Calculated properties

Within DFT (r2SCAN), Sc3CoC4(100) in Immm (6.8 Å film) is found to have an E_vac − EF of 3.67 eV.
Within r2SCAN+rVV10, a (11-20) film of Ca2N (about 9 Å thick, with Ba for the outermost Ca) is found to have an E_vac − EF of 2.25 eV.
The (111) surface of Au in Fm-3m (16.5 Å film) was studied in DFT (PBE), where its E_vac − EF equals 5.04 eV. Experiment gives it a work function of 5.3 eV (single crystal, (111) face).
TiSi(100) in Cmmm (7.2 Å film) was studied in DFT-LDA, where its E_vac − EF equals 4.16 eV.
The (11-20) surface of LaScH4 in R-3m (3.7 Å film) was studied in DFT (PBE), where its E_vac − EF equals 2.22 eV.
AuGa(001) in Pnma (12.9 Å film) was studied in DFT (PBE), where its E_vac − EF equals 4.27 eV.
W2MoN3(11-20) in P-6m2 (4.3 Å film) was studied in DFT (r2SCAN), where its E_vac − EF equals 4.32 eV.
PdNiGeSi(010) in Pmc21 (11.8 Å film) was studied in DFT-LDA, where its E_vac − EF equals 4.63 eV.
The (100) surface of LaPd2Sb2 in P4/nmm (4.6 Å film) was studied in rev-vdW-DF2, where its E_vac − EF equals 4.31 eV.
Within DFT (PBEsol), NiFe(11-20) in P-6m2 (3.7 Å film) is found to have an E_vac − EF of 4.40 eV.
Li2AgIn(110) in F-43m (4.6 Å film) was studied in DFT (r2SCAN), where its E_vac − EF equals 3.45 eV.
The (110) surface of B2 MgAu in Pm-3m (18.7 Å film) was studied in r2SCAN+D4, where its E_vac − EF equals 4.13 eV.